DFT results

Mg6S3SeTe2 [Pmm2] was studied in DFT (PBEsol), where its mass per unit volume equals 3.026 g cm⁻³, its average nearest-neighbour interatomic distance equals 2.538 Å, its a-axis lattice constant equals 4.246 Å, its cell parameter along the b axis equals 4.248 Å, its lattice parameter c equals 17.53 Å and its mean distance d_avg of the 4 nearest atoms from the Mg site equals 2.583 Å.
AgAl5Cu intermetallic [P-6m2] was studied in DFT (PBE), where its mass per unit volume equals 4.542 g cm⁻³, its average nearest-neighbour interatomic distance equals 2.738 Å, its a-axis lattice constant equals 2.886 Å, its lattice parameter c equals 31.05 Å and its mean distance d_avg of the 12 nearest atoms from the Ag site equals 2.866 Å.
the niobium molybdenum nitride NbMoN2 [R-3m] was studied in DFT (PBEsol), where its mass per unit volume equals 8.834 g cm⁻³, its average nearest-neighbour interatomic distance equals 2.166 Å, its a-axis lattice constant equals 3.097 Å, its lattice parameter c equals 14.72 Å and its mean distance d_avg of the 6 nearest atoms from the Nb site equals 2.173 Å.
the indium scandium aluminum nitride In3ScAl2N6 [Cm] was studied in DFT (PBE), where its mass per unit volume equals 5.264 g cm⁻³, its average nearest-neighbour interatomic distance equals 2.003 Å, its a-axis lattice constant equals 12.56 Å, its cell parameter along the b axis equals 3.407 Å, its lattice parameter c equals 8.056 Å and its lattice parameter β (conventional cell) equals 105.2 deg.
Experimentally, TaSe2 (R-3m) has a density of 8.593 g/cm³ (CdCl2 type, powder, X-ray density) and a = 3.446, c = 19.101 Å (CdCl2 type, X-ray powder diffraction). Within PBE+D3(BJ), tantalum(IV) selenide (TaSe2) [R-3m] is found to have a mass per unit volume of 8.735 g cm⁻³, an average nearest-neighbour interatomic distance of 2.596 Å, an a-axis lattice constant of 3.431 Å, a lattice parameter c of 18.95 Å and a mean distance d_avg of the 3 nearest atoms from the Se site of 2.596 Å.
NiAgCuIn intermetallic [Pmmm] was studied in DFT (PBEsol), where its mass per unit volume equals 9.873 g cm⁻³, its average nearest-neighbour interatomic distance equals 2.663 Å, its a-axis lattice constant equals 3.535 Å, its cell parameter along the b axis equals 3.984 Å, its lattice parameter c equals 4.119 Å and its mean distance d_avg of the 12 nearest atoms from the Ni site equals 2.748 Å.
FePtCo intermetallic [P3m1] was studied in DFT (PBE), where its mass per unit volume equals 13.02 g cm⁻³, its average nearest-neighbour interatomic distance equals 2.509 Å, its a-axis lattice constant equals 2.703 Å, its lattice parameter c equals 6.246 Å and its mean distance d_avg of the 12 nearest atoms from the Co site equals 2.634 Å.
Within DFT (PBEsol), bismuth indate (BiInO3) [C2/m] is found to have a mass per unit volume of 8.341 g cm⁻³, an average nearest-neighbour interatomic distance of 2.170 Å, an a-axis lattice constant of 13.39 Å, a cell parameter along the b axis of 3.388 Å, a lattice parameter c of 7.071 Å and a lattice parameter β (conventional cell) of 112.6 deg.